r²SCAN predicts that Ga at the Σ5 (001) twist grain boundary in bcc Mo (one solute atom per 0.99 nm²) (remark: not checked against measurements) has a free-surface segregation energy from a substitutional site in bulk Mo (negative if bound) (solute at its most stable site on either fracture surface) of -1.65 eV.
r²SCAN predicts that Si at the coincidence interface of Mo(110) with N-terminated WC-type TaN(0001) (one solute atom per 1.05 nm², matched at 15:14 surface cells, rotated by 0.4°, TaN strained by 1.4% and -0.7%) (remark: not checked against measurements; an idealized interface, with no sites tried inside the TaN; the fracture surfaces are metastable) has a free-surface segregation energy from a substitutional site in bulk Mo (negative if bound) (solute on the Mo fracture surface) of -1.60 eV.
r²SCAN predicts that Mn at the coincidence-site interface formed by joining Mo(110) to Ru(0001) (area per solute 1.05 nm², surface cell ratio 15:16, relative rotation 24.7°, residual Ru strain 3% / 0.9%) (remark: not checked against measurements; an idealized interface, with no sites tried inside the Ru) has a free-surface segregation energy from a substitutional site in bulk Mo (negative if bound) (solute on the Ru fracture surface) of -0.45 eV.